{"formula": "Si4C3Ge", "sg": "Amm2", "case": "neutral Si vacancy (next to 4 C), 48-atom cell, from the pure elements", "xc": "r2SCAN+rVV10", "remark": "doubtful: it includes the strain energy of another functional's geometry", "formation energy E_f [eV]": 3.43}
{"formula": "ordered Ga₀.₅Al₀.₅P₀.₂₅Sb₀.₇₅", "sg": "P4̄m2, no. 115", "xc": "DFT-PBEsol", "calculated maximum gap around the Fermi energy [eV]": 0.414, "calculated E_gap (HOMO-LUMO) [eV]": 0.414}
{"formula": "SrPt5", "sg": "P6/mmm", "xc": "MACE-MPA-0 (machine-learned potential)", "formation energy [eV atom⁻¹]": -0.55}
{"formula": "orthorhombic platinum silicide(001)", "case": "9.0 Å thin film", "xc": "DFT-PBE", "vacuum work function [eV]": 4.80, "experimental value": "PtSi (Pnma): work function = 4.97 eV"}
{"formula": "rhombohedral graphite (carbon)", "case": "neutral vacancy, biaxial ε∥ = -0.75% on (0001), 32 atoms/cell", "xc": "DFT-r2SCAN", "remark": "doubtful: the moment doesn't fit the electron count, so bands are partly filled on this k-mesh", "total magnetic moment per cell [μ_B]": 0.914, "max. atomic spin moment ms [μ_B]": 0.172}
{"formula": "ordered Ta₀.₅Nb₀.₅WSO₃", "sg": "Cm, no. 8", "xc": "PET-MAD-S 1.6 (machine-learned potential)", "maximum zone-centre vibrational frequency of the computational cell [1/cm]": 762.5}
{"formula": "iron oxyfluoride", "sg": "Pmn2₁, no. 31", "case": "neutral Fe vacancy defect, 24-atom supercell, referenced to the pure elements", "xc": "revPBE", "remark": "doubtful: it includes the strain energy of another functional's geometry", "formation energy E_f [eV]": 4.17}
{"formula": "S1 Se1 Sn1", "sg": "P1, no. 1", "xc": "PBE+D3(BJ)", "remark": "doubtful", "CBM effective mass [m₀]": 0.32}
{"formula": "ordered CaHf₀.₂₅Zr₀.₇₅Te₃", "sg": "P1̄, no. 2", "xc": "DFT-HSE06", "calculated energy band gap [eV]": 0.50}
{"formula": "ordered Cd₀.₅Zn₀.₅Te(112̄0)", "sg": "P3m1, no. 156", "case": "6.6 Å thin film", "xc": "Stillinger-Weber (force field)", "surface energy [J m⁻²]": 0.63}
{"formula": "Mg2 O3 Zn1", "sg": "I4/mmm, no. 139", "case": "neutral O vacancy defect (next to 5 Mg and 1 Zn), biaxial ε∥ = +0.75% on (001), 30 atoms/cell", "xc": "DFT-PBEsol", "mean radial displacement of the defect's first coordination shell (positive outward) [Å]": -0.013, "largest host-atom relaxation distance [Å]": 0.433}
{"formula": "3R-tungsten disulfide", "sg": "R3m, no. 160", "case": "nanosheet, 1 ML", "xc": "PBE+rVV10L", "E_vac − E_CBM [eV]": 3.88}
{"formula": "Ag1 B1 P2 S6", "sg": "C2, no. 5", "case": "nanosheet, number of layers: 3", "xc": "rVV10", "cleavage energy [J m⁻²]": 0.31}
{"formula": "Co1 Fe2 Ni1", "sg": "P4/mmm, no. 123", "xc": "MACE-MPA-0 (machine-learned potential)", "G_Hill [GPa]": 50.15, "E_Hill [GPa]": 135.4, "C11 [GPa]": 256.8, "C12 [GPa]": 50.68, "C13 [GPa]": 136.5, "C33 [GPa]": 199.2}
{"formula": "ordered Al₀.₇₅Ga₀.₂₅P", "sg": "P4̄3m, no. 215", "case": "neutral Ga vacancy defect, 32-atom supercell, referenced to the pure elements", "xc": "DFT-PBE", "formation energy E_f [eV]": 4.64}
{"formula": "β-tin nitride(0001)", "sg": "P6₃/m, no. 176", "case": "6.9 Å thin film", "xc": "DFT-HSE06", "calculated lowest direct bandgap [eV]": 1.204, "experimental value": "bulk Sn3N4 (γ, spinel, Fd-3m): band gap = 1.6 eV (direct, approximate)"}
{"formula": "Al3 As1 N1 P1(112̄0)", "sg": "P3m1, no. 156", "case": "3.7 Å thin film", "xc": "DFT-r2SCAN", "E_vac − E_CBM [eV]": 3.67}
{"formula": "Al1 As1 In2 P2(100)", "sg": "Imm2, no. 44", "case": "8.3 Å thin film", "xc": "DFT-r2SCAN", "E_vac − E_CBM [eV]": 3.82}
{"formula": "Heusler TaRu₂Al(110)", "sg": "Fm3̄m, no. 225", "case": "4.3 Å thin film", "xc": "PET-OMat-S (machine-learned potential)", "surface energy [J m⁻²]": 2.50}
{"formula": "ilmenite-type nickel titanate(0001)", "case": "18.4 Å thin film", "xc": "DFT-PBEsol", "remark": "doubtful: it includes the strain energy of another functional's geometry", "surface energy [J m⁻²]": 1.43}
{"formula": "C1 Ge2 Si2 Sn1(010)", "sg": "Imm2, no. 44", "case": "7.7 Å thin film", "xc": "DFT-PBEsol", "vacuum work function [eV]": 4.96}
{"formula": "rock-salt scandium monosulfide(110)", "sg": "Fm3̄m, no. 225", "case": "14.6 Å thin film", "xc": "DFT-PBEsol", "surface energy [J m⁻²]": 1.14}
{"formula": "Br1 Na1 O3(001)", "sg": "P2₁3, no. 198", "case": "6.7 Å thin film", "xc": "DFT-PBEsol", "surface energy [J m⁻²]": 0.19}
{"formula": "ordered Hf₀.₂₅Zr₀.₇₅O₂", "sg": "P1, no. 1", "case": "neutral Hf on the Zr site (site 3 of 3), 36-atom supercell, referenced to the pure elements", "xc": "DFT-PBE", "formation energy E_f [eV]": -0.33}
{"formula": "ordered Mg₀.₆Hg₀.₄S₀.₄Te₀.₆", "sg": "Cm, no. 8", "xc": "DFT (LDA)", "calculated energy band gap [eV]": 0.55}
{"formula": "K5SrCaP3", "sg": "I-4m2", "xc": "DFT-r2SCAN", "remark": "doubtful: the cell and its end members may not have kept one structure", "mixing energy relative to K₅Ca₂P₃ and K₅Sr₂P₃ in the I4/mmm structure [meV atom⁻¹]": 5.998}
{"formula": "S1 Se5 Sn3", "sg": "R3, no. 146", "case": "nanosheet, number of layers: 2", "xc": "PBE+D3(BJ)", "mean NN distance [Å]": 2.667, "thickness excluding van der Waals radii [Å]": 9.204, "average interlayer spacing [Å]": 5.994}
{"formula": "GST124", "sg": "R3m, no. 160", "xc": "r2SCAN+rVV10", "remark": "doubtful: it includes the strain energy of another functional's geometry", "formation energy [eV atom⁻¹]": -0.09, "experimental value": "GeSb2Te4 (phase not stated): formation enthalpy = -92 kJ/mol, or -0.136 eV/atom"}
{"formula": "Hf2 Nb1 Sc1", "sg": "Pmm2, no. 25", "case": "Na substituting for Hf (next to 6 Hf, 2 Nb and 4 Sc), doped with 25% sodium", "xc": "rSCAN", "DOS within ~0.4 eV of EF [states/eV per atom]": 0.920}
{"formula": "magnesium manganite", "sg": "I4₁/a, no. 88", "case": "N substituting for O, doped with 12.5% nitrogen", "xc": "DFT-PBEsol", "remark": "not the ground state", "calculated E_gap (HOMO-LUMO) [eV]": 0.000}
{"formula": "ilmenite-type zinc metatitanate(0001)", "sg": "R3̄, no. 148", "case": "4.6 Å thin film", "xc": "DFT (LDA)", "E_vac − E_CBM [eV]": 3.32}
{"formula": "Li1 P1 Se3 Te1 Zn1", "sg": "P1, no. 1", "xc": "DFT-PBEsol", "reciprocal of the direction-averaged inverse hole effective mass [m₀]": 0.631, "mixing energy relative to LiZnPTe₄ and LiZnPSe₄ in the I4̄ structure [meV atom⁻¹]": 4.049}